Simulation summary

DFT-r2SCAN predicts that Bi2Se2S (Pnma, No. 62) has a formation energy from the elements of -0.4 eV/atom.
r2SCAN with spin-orbit coupling predicts that In2BiAs2 (P-6m2) has an average spin splitting at the Fermi level (r2SCAN) of 267 meV.